First-principles data

| crystal | system | method | remark | result |
|---|---|---|---|---|
| dried non-crystalline SiO2 with strained, surface-exposed Si and free OH at an areal density of 1.4 nm⁻² | O atom (in C3H6O; bonded to C, and to Si of the surface) of reacted acetone (inserted into a surface Si-O bond), at a coverage of 0.69/nm² | r2SCAN+rVV10 | one small patch, and a learned potential made the glass; the surface is metastable, as it has a lower form; other products may be lower | internuclear distance of the oxygen-carbon bond 1.44 angstrom; adsorbate–substrate bond distance d(O–Si) 1.62 angstrom; height relative to the topmost heavy atom of the surface before adsorption -1.8 angstrom |
| pristine α-Al2O3(0001) | O atom (bonded to C, and to Al of the surface; accepting an H bond from O) of intact adsorbed hexafluoroacetylacetone (enol), at a coverage of 0.73/nm² | r2SCAN+rVV10 | at best metastable, as a reacted form is lower; a bond of the surface opens | internuclear distance of the oxygen-carbon bond 1.39 angstrom; adsorbate–substrate bond distance d(O–Al) 1.81 angstrom; length of the hydrogen bond accepted from oxygen, measured between H and the acceptor 1.69 angstrom; height relative to the topmost heavy atom of the surface before adsorption 2.2 angstrom |
| monoclinic HfO2(-111) hydroxylated to 2.3 bridged and 2.3 terminal OH groups/nm² | O atom (in C5H9O2; bonded to C, and to Hf of the surface; one of 2 alike) of reacted tBuCOOH (split into C5H9O2 (on Hf) and H (on O)), at a coverage of 0.76/nm² | r2SCAN+rVV10 | other products may be lower | internuclear distance of the oxygen-carbon bond 1.25 angstrom; adsorbate–substrate bond distance d(O–Hf) 2.20 angstrom; height relative to the topmost heavy atom of the surface before adsorption 0.3 angstrom |
| (2×1)-reconstructed Si(100) surface with each dimer atom capped by one H | O atom (in C4H10AlO; bonded to C and Al) of the adsorbed product of the step Si-H* + AlMe2(OiPr) → Si-AlMe(OiPr)* + CH4, at a coverage of 0.85/nm² | r2SCAN+rVV10 | the product may have lower forms | internuclear distance of the oxygen-carbon bond 1.42 angstrom; internuclear distance of the oxygen-aluminum bond 1.69 angstrom; height relative to the topmost heavy atom of the surface before adsorption 3.5 angstrom |
| clean Ru(0001) surface | O atom (in C4O4W; bonded to C; one of 2 alike) of the adsorbed product of the step W(CO)5* → W(CO)4* + CO* (earlier: W(CO)6 dissociates at its bond to CO), at a coverage of 0.99/nm² | r2SCAN+rVV10 | the product may have lower forms | internuclear distance of the oxygen-carbon bond 1.14 angstrom; height relative to the topmost heavy atom of the surface before adsorption 4.8 angstrom |